Simulation summary

Formula & Symmetry & Case & Method & Remark & Defect formation energy [eV] \\
\hline
Be2Sn2As3P & C2 & neutral P vacancy, P-rich & DFT (r2SCAN) & - & 2.26 \\
Mo$_{3}$Al$_{2}$C (molybdenum aluminum carbide) & P4$_{1}$32 & neutral C vacancy, C-rich & DFT (r2SCAN) & - & 0.76 \\
Zn2Sc2O5 & R3m & neutral Sc vacancy, site 3a at 0 0 0.41, Sc-rich & DFT (r2SCAN) & - & 11.97 \\
SrTiGeO$_{5}$ & P2$_{1}$/c & neutral O vacancy, 4e (0.05, 0.18, 0.58), O-rich environment & DFT (r2SCAN) & - & 3.81 \\
BaTa$_{2}$O$_{6}$ (barium metatantalate) & Pbam & neutral Ba vacancy, Ba-rich & DFT (r2SCAN) & - & 10.52 \\
Ca3BN3 & P4/mmm & neutral N vacancy, site 1c at 0.5 0.5 0, N-rich & DFT (r2SCAN) & - & 3.04 \\
Rh-Zn compound RhZn$_{13}$ & C2/m & neutral Zn vacancy, under Zn-rich conditions, 4i site with fractional coordinates 0.39, 0, 0.57 & DFT (r2SCAN) & - & 0.34 \\
perovskite MgNi$_{3}$C & - & neutral C vacancy, C-rich & DFT (r2SCAN) & - & -0.27 \\
SnNbS$_{2}$ (tin niobium sulfide) & P6$_{3}$/mmc & neutral Sn vacancy, Sn-rich & DFT (r2SCAN) & - & 0.57 \\
antifluorite potassium hexachloropalladate(IV) & - & neutral Pd vacancy, Pd-rich & DFT (r2SCAN) & ends as Cl on Pd's site beside a vacancy of Cl & 4.55 \\
ordered LiTa$_{0.5}$Nb$_{0.5}$O$_{3}$ & R3 & neutral Ta vacancy, Ta-rich & DFT (r2SCAN) & - & 14.60 \\
Ca$_{3}$Al$_{3}$SbSi$_{2}$O$_{14}$ & P321 & neutral O vacancy, 6g (0.09, 0.23, 0.76), oxygen-rich growth & DFT (r2SCAN) & - & 4.98 \\
La-Cr-Al compound LaCr$_{2}$Al$_{20}$ & Fd$\bar{3}$m & neutral Al vacancy, 16c site (0, 0, 0), under Al-rich conditions & DFT (r2SCAN) & - & 0.34 \\
InSiTe$_{3}$ & P$\bar{3}$1m & neutral Te vacancy, Te-rich & r2SCAN+rVV10 & - & 1.77 \\
Co2Ga2Ge & P-3m1 & neutral Co vacancy, Co-rich & DFT (r2SCAN) & - & 0.25 \\
RbZnBe$_{3}$F$_{9}$ (rubidium zinc beryllium fluoride) & P$\bar{6}$c2 & neutral Zn vacancy, Zn-rich & DFT (r2SCAN) & - & 10.74 \\